r2SCAN+U+rVV10 gives MnTcO3 (space group R-3) a largest atomic moment of 4.04 μB, a magnetisation of 0.42 T and a lead of parallel spins over the best other order of -185 meV per magnetic atom.
r2SCAN+rVV10 gives ZrOS (space group P3m1, trigonal) a magnetic moment of 0.0 μB per atom.